Simulation summary

We ran r²SCAN+rVV10 on Cd<sub>2</sub>Sc<sub>2</sub>O<sub>5</sub> (C2/m) and found that its net magnetic moment is 0.00 μB per atom. When PdTe<sub>4</sub> (C2/c) is calculated with r²SCAN+rVV10, the net magnetic moment is 0.00 μB per atom. When CrFe<sub>3</sub>Al<sub>8</sub> (P4<sub>2</sub>/mnm) is calculated with DFT-r2SCAN (remark: the magnetic order is undecided), the net magnetic moment is 0.08 μB per atom. When LaSc<sub>3</sub>Si<sub>3</sub> (Immm) is calculated with DFT-r2SCAN (remark: the magnetic order is undecided), the net magnetic moment is 0.00 μB per atom. When NiRuCl<sub>6</sub> (R-3) is calculated with r²SCAN+U+rVV10 (remark: the magnetic order is undecided), the net magnetic moment is 0.00 μB per atom. When MgScTaO<sub>5</sub> (P-1) is calculated with r²SCAN+U, the net magnetic moment is 0.00 μB per atom. When La(TeO2)(SO4) (P-421m) is calculated with r²SCAN+rVV10 (remark: the magnetic order is undecided), the net magnetic moment is 0.11 μB per atom. We ran r²SCAN+rVV10 on MgMnFeS<sub>3</sub> (Pnma) and found that its net magnetic moment is 0.00 μB per atom. We ran DFT-r2SCAN on Li<sub>2</sub>MoTe<sub>3</sub> (C2/m) and found that its net magnetic moment is 0.00 μB per atom. When beta-tellurium dioxide is calculated with r²SCAN+D4, the net magnetic moment is 0.00 μB per atom. We ran DFT-r2SCAN on Ba3WP4 (Pnma) and found that its net magnetic moment is 0.00 μB per atom. We ran r²SCAN+rVV10 on Bi<sub>2</sub>InO<sub>2</sub>S<sub>2</sub>Cl (I4mm) and found that its net magnetic moment is 0.00 μB per atom. When HfTi<sub>10</sub>MnB<sub>24</sub> (Cmmm) is calculated with DFT-r2SCAN (remark: the magnetic order is undecided), the net magnetic moment is 0.10 μB per atom. When NaCaBiSnTe<sub>4</sub> (Pmmm) is calculated with r²SCAN+rVV10, the net magnetic moment is 0.00 μB per atom. We ran DFT-PBEsol on MgZnGaNbO<sub>6</sub> (R3) and found that its net magnetic moment is 0.00 μB per atom. When V<sub>3</sub>Fe<sub>3</sub>Sn<sub>4</sub> (Cm) is calculated with DFT-r2SCAN (remark: the magnetic order is undecided), the net magnetic moment is 0.00 μB per atom. We ran r²SCAN+rVV10 on PdScTe<sub>3</sub> (Cmcm) and found that its net magnetic moment is 0.00 μB per atom. When TiRu<sub>3</sub>B<sub>2</sub> (Pmmn) is calculated with DFT-r2SCAN, the net magnetic moment is 0.00 μB per atom. When ZnAl<sub>2</sub>B<sub>2</sub>ON<sub>4</sub> (P2<sub>1</sub>) is calculated with DFT-r2SCAN, the net magnetic moment is 0.00 μB per atom. When Ti3MoMn6Al2 (P3m1) is calculated with DFT-r2SCAN (remark: the magnetic order is undecided), the net magnetic moment is 0.04 μB per atom. We ran r²SCAN+rVV10 on WSb<sub>2</sub>F (P-1) and found that its net magnetic moment is 0.00 μB per atom. When RbCuMnSe<sub>2</sub> (I-4m2) is calculated with DFT-r2SCAN, the net magnetic moment is 0.00 μB per atom. When PdAsS (P2<sub>1</sub>3) is calculated with DFT-r2SCAN, the net magnetic moment is 0.00 μB per atom. We ran DFT-r2SCAN on TiWSn<sub>2</sub> (P3m1) and found that its net magnetic moment is 0.00 μB per atom. When MoNi<sub>2</sub>Si<sub>2</sub> (P2<sub>1</sub>/c) is calculated with DFT-r2SCAN, the net magnetic moment is 0.00 μB per atom. When CrNb<sub>9</sub>O<sub>7</sub> (P4/mmm) is calculated with DFT-r2SCAN, the net magnetic moment is 0.00 μB per atom. We ran r²SCAN+rVV10 on Be3Sb2P4 (I-4m2) and found that its net magnetic moment is 0.00 μB per atom. We ran DFT-r2SCAN on TaNb<sub>3</sub>N<sub>4</sub> (P6<sub>3</sub>/mmc) and found that its net magnetic moment is 0.00 μB per atom. When Ba<sub>3</sub>V<sub>2</sub>O<sub>7</sub> (I4/mmm) is calculated with DFT-r2SCAN (remark: the magnetic order is undecided), the net magnetic moment is 0.17 μB per atom. When Y<sub>4</sub>O<sub>5</sub> (Pbca) is calculated with r²SCAN+rVV10, the net magnetic moment is 0.00 μB per atom. We ran DFT-r2SCAN on MnFeGe2 (Cmmm) and found that its net magnetic moment is 0.00 μB per atom. When CaFe<sub>4</sub>V<sub>2</sub>O<sub>12</sub> (P6<sub>3</sub>/mmc) is calculated with r²SCAN+U, the net magnetic moment is 0.00 μB per atom.